First-principles data

| Crystal | Space group | Theory | Result |
|---|---|---|---|
| K2O6PV | P2_1/c, no. 14 | r2SCAN | number of electrons in occupied 3p states per K atom 6.0; occupied K 3p band center relative to the valence band maximum -10.71 eV; number of electrons in occupied 3d states per V atom 3.0; occupied V 3d band center relative to the valence band maximum -2.62 eV; number of electrons in occupied 3p states per P atom 1.0; occupied P 3p band center relative to the valence band maximum -4.49 eV |
| C15H17NO2S | P-1 | r2SCAN+rVV10 | number of electrons in occupied 2p states per N atom 3.9; occupied N 2p band center relative to the valence band maximum -5.27 eV; number of electrons in occupied 3p states per S atom 1.5; occupied S 3p band center relative to the valence band maximum -7.53 eV |
| Co3(C4O4)2(OH)2 | C2/m, no. 12 | r2SCAN | number of electrons in occupied 2p states per O atom 4.8; occupied O 2p band center relative to the valence band maximum -5.62 eV |
| InMgPd2 | P4/mmm, no. 123 | r2SCAN | number of electrons in occupied 4d states per Pd atom 9.5; band center ε_4d − E_F of occupied Pd states -3.23 eV; number of electrons in occupied 5s states per In atom 1.1; band center ε_5s − E_F of occupied In states -6.54 eV; number of electrons in occupied 5p states per In atom 2.3; band center ε_5p − E_F of occupied In states -3.66 eV |
| Ga4NbRh5 | P4/mmm, no. 123 | r2SCAN | number of electrons in occupied 4d states per Nb atom 4.1; band center ε_4d − E_F of occupied Nb states -2.42 eV; number of electrons in occupied 4d states per Rh atom 8.4; band center ε_4d − E_F of occupied Rh states -3.11 eV; number of electrons in occupied 4s states per Ga atom 1.0; band center ε_4s − E_F of occupied Ga states -8.19 eV |
| NiP | Cmc2_1, no. 36 | r2SCAN | number of electrons in occupied 3d states per Ni atom 8.8; band center ε_3d − E_F of occupied Ni states -2.96 eV; number of electrons in occupied 3p states per P atom 3.6; band center ε_3p − E_F of occupied P states -5.16 eV |
| CoLaRu | Imma, no. 74 | r2SCAN | number of electrons in occupied 4d states per Ru atom 7.3; band center ε_4d − E_F of occupied Ru states -2.30 eV |
| F5In3O2 | Pnma, no. 62 | r2SCAN | number of electrons in occupied 2p states per F atom 5.5; occupied F 2p band center relative to the valence band maximum -3.57 eV |
| CuIn4S8Sb | R3m, no. 160 | r2SCAN | number of electrons in occupied 3d states per Cu atom 9.8; band center ε_3d − E_F of occupied Cu states -1.60 eV; number of electrons in occupied 5s states per In atom 0.9; band center ε_5s − E_F of occupied In states -7.09 eV; number of electrons in occupied 5p states per In atom 1.5; number of electrons in occupied 5s states per Sb atom 1.9 |
| Ca3UZr2N6 | C2/m | r2SCAN | number of electrons in occupied 6d states per U atom 2.0; band center ε_6d − E_F of occupied U states -4.62 eV; number of electrons in occupied 5f states per U atom 2.7; band center ε_5f − E_F of occupied U states -2.29 eV; number of electrons in occupied 4d states per Zr atom 2.1; band center ε_4d − E_F of occupied Zr states -4.14 eV |
| γ-H3NiZr | - | r2SCAN | number of electrons in occupied 4d states per Zr atom 3.2; band center ε_4d − E_F of occupied Zr states -3.61 eV; number of electrons in occupied 3d states per Ni atom 8.9; band center ε_3d − E_F of occupied Ni states -2.21 eV; number of electrons in occupied 1s states per H atom 1.2; band center ε_1s − E_F of occupied H states -6.74 eV |
| Ba3GaSr | C2/m, no. 12 | r2SCAN | number of electrons in occupied 5p states per Ba atom 6.0; band center ε_5p − E_F of occupied Ba states -14.53 eV; number of electrons in occupied 4s states per Ga atom 1.7; band center ε_4s − E_F of occupied Ga states -5.41 eV; number of electrons in occupied 4p states per Ga atom 3.6; band center ε_4p − E_F of occupied Ga states -0.70 eV |
| N2PdZr4 | Cmcm, no. 63 | r2SCAN | number of electrons in occupied 4d states per Zr atom 2.7; band center ε_4d − E_F of occupied Zr states -2.52 eV; number of electrons in occupied 4d states per Pd atom 9.1; band center ε_4d − E_F of occupied Pd states -3.95 eV; number of electrons in occupied 2p states per N atom 4.1; band center ε_2p − E_F of occupied N states -4.78 eV |
| BaY2ZnO5 | Pnma | r2SCAN | number of electrons in occupied 2p states per O atom 5.1; occupied O 2p band center relative to the valence band maximum -2.06 eV |
| GeMnSe3 | P2_1/m, no. 11 | r2SCAN+rVV10 | number of electrons in occupied 3d states per Mn atom 5.3; band center ε_3d − E_F of occupied Mn states -3.52 eV; number of electrons in occupied 4s states per Ge atom 1.7; band center ε_4s − E_F of occupied Ge states -7.71 eV; number of electrons in occupied 4p states per Ge atom 2.1; number of electrons in occupied 4p states per Se atom 4.5 |
| trirutile-type MnO6Sb2 | - | r2SCAN+U | number of electrons in occupied 3d states per Mn atom 5.1; occupied Mn 3d band center relative to the valence band maximum -2.25 eV; number of electrons in occupied 5s states per Sb atom 0.7; occupied Sb 5s band center relative to the valence band maximum -10.02 eV; number of electrons in occupied 5p states per Sb atom 1.1; occupied Sb 5p band center relative to the valence band maximum -6.55 eV |
| SiCl2 | Pnma | r2SCAN+rVV10 | number of electrons in occupied 3p states per Si atom 2.3; number of electrons in occupied 3p states per Cl atom 5.3; occupied Cl 3p band center relative to the valence band maximum -3.43 eV |
| (H3O)Ga(H5O2)F5·2H2O | Pc | r2SCAN+rVV10 | number of electrons in occupied 4s states per Ga atom 0.4; occupied Ga 4s band center relative to the valence band maximum -5.58 eV; number of electrons in occupied 4p states per Ga atom 0.6; occupied Ga 4p band center relative to the valence band maximum -3.39 eV; number of electrons in occupied 2p states per O atom 5.0; occupied O 2p band center relative to the valence band maximum -3.15 eV |
| P2Sc6Se3Sn | C2/m, no. 12 | r2SCAN | number of electrons in occupied 3p states per P atom 4.1; band center ε_3p − E_F of occupied P states -3.53 eV; number of electrons in occupied 4p states per Se atom 4.8; band center ε_4p − E_F of occupied Se states -4.64 eV |
| MgNpO6Sc | P-31c, no. 163 | r2SCAN | number of electrons in occupied 2p states per O atom 4.7; occupied O 2p band center relative to the valence band maximum -2.21 eV |
| YGa2Bi | P4/mmm | r2SCAN | number of electrons in occupied 4d states per Y atom 2.2; band center ε_4d − E_F of occupied Y states -2.73 eV; number of electrons in occupied 4s states per Ga atom 1.4; band center ε_4s − E_F of occupied Ga states -5.57 eV; number of electrons in occupied 4p states per Ga atom 1.9; band center ε_4p − E_F of occupied Ga states -3.06 eV |
| Se2Ta3 | Aem2, no. 39 | r2SCAN+rVV10 | number of electrons in occupied 5d states per Ta atom 4.0; occupied Ta 5d band center relative to the valence band maximum -2.57 eV; number of electrons in occupied 4p states per Se atom 4.4; occupied Se 4p band center relative to the valence band maximum -4.30 eV |
| As6Ba3Ce2Zr | C2/m, no. 12 | r2SCAN+rVV10 | number of electrons in occupied 4s states per As atom 1.6; occupied As 4s band center relative to the valence band maximum -9.42 eV; number of electrons in occupied 4p states per As atom 4.1; occupied As 4p band center relative to the valence band maximum -1.44 eV |
| NiPt3 | P-6m2, no. 187 | r2SCAN | number of electrons in occupied 3d states per Ni atom 8.6; band center ε_3d − E_F of occupied Ni states -2.27 eV; number of electrons in occupied 5d states per Pt atom 9.0; band center ε_5d − E_F of occupied Pt states -3.46 eV |
| CFeY2Zn | P4/mmm, no. 123 | r2SCAN | number of electrons in occupied 4d states per Y atom 2.3; band center ε_4d − E_F of occupied Y states -2.06 eV; number of electrons in occupied 3d states per Fe atom 6.7; band center ε_3d − E_F of occupied Fe states -2.25 eV; number of electrons in occupied 3d states per Zn atom 9.9; band center ε_3d − E_F of occupied Zn states -7.22 eV |
| CeCl6CsNa | P-31c, no. 163 | r2SCAN+rVV10 | number of electrons in occupied 5p states per Cs atom 6.0; occupied Cs 5p band center relative to the valence band maximum -5.41 eV; number of electrons in occupied 5d states per Ce atom 2.0; number of electrons in occupied 4f states per Ce atom 0.9; occupied Ce 4f band center relative to the valence band maximum -0.49 eV; number of electrons in occupied 3p states per Cl atom 5.5 |
| GaLa2Pt4Si3 | P-4m2, no. 115 | r2SCAN | number of electrons in occupied 4s states per Ga atom 1.1; band center ε_4s − E_F of occupied Ga states -6.88 eV; number of electrons in occupied 4p states per Ga atom 2.1; band center ε_4p − E_F of occupied Ga states -3.60 eV; number of electrons in occupied 3p states per Si atom 2.8; band center ε_3p − E_F of occupied Si states -3.90 eV |
| La2PPd2Pt6 | Amm2, no. 38 | r2SCAN | number of electrons in occupied 5d states per Pt atom 8.9; band center ε_5d − E_F of occupied Pt states -3.36 eV; number of electrons in occupied 3p states per P atom 3.5; band center ε_3p − E_F of occupied P states -5.36 eV |
| GaHf2Ni2 | P4/mbm, no. 127 | r2SCAN | number of electrons in occupied 5d states per Hf atom 3.1; band center ε_5d − E_F of occupied Hf states -2.62 eV; number of electrons in occupied 3d states per Ni atom 8.8; band center ε_3d − E_F of occupied Ni states -2.38 eV; number of electrons in occupied 4s states per Ga atom 1.1; band center ε_4s − E_F of occupied Ga states -6.95 eV |
| PdSr2Zn2 | C2/m, no. 12 | r2SCAN | number of electrons in occupied 4d states per Pd atom 9.7; band center ε_4d − E_F of occupied Pd states -3.03 eV; number of electrons in occupied 3d states per Zn atom 10; band center ε_3d − E_F of occupied Zn states -7.36 eV |
| AgC2O6Rb2 | C2/m, no. 12 | r2SCAN | number of electrons in occupied 4p states per Rb atom 6.0; occupied Rb 4p band center relative to the valence band maximum -9.43 eV; number of electrons in occupied 4d states per Ag atom 9.5; occupied Ag 4d band center relative to the valence band maximum -3.40 eV; number of electrons in occupied 2p states per C atom 1.4; occupied C 2p band center relative to the valence band maximum -6.43 eV |
| Ba5In2Zn | Pbam, no. 55 | r2SCAN | number of electrons in occupied 5p states per In atom 3.2; band center ε_5p − E_F of occupied In states -0.83 eV |